When one Ru atom on free-standing monolayer 1H-WS2 with one W vacancy is calculated with HSE06+rVV10 on r2SCAN+rVV10 geometries (remark: the same calculation in r2SCAN+rVV10 missed its lab check), the E_bind at the most favourable binding site, free-atom reference, positive when bound is 10.58 eV, the energy at the top of the pass-through barrier, relative to the atom far from the sheet is -4.93 eV, the ΔE_min (ref. adatom on pristine sheet) is -8.35 eV and the energy at the through-sheet saddle point with respect to an adatom on the defect-free sheet is -2.70 eV.
We ran RPBE on r2SCAN+rVV10 geometries on lone Ca atom on a substrate-free pristine 1T-TiS2 single layer (remark: the same calculation in r2SCAN+rVV10 missed its lab check) and found that its E_bind at the most favourable binding site, free-atom reference, positive when bound is 4.12 eV and its energy at the top of the pass-through barrier, relative to the atom far from the sheet is -0.18 eV.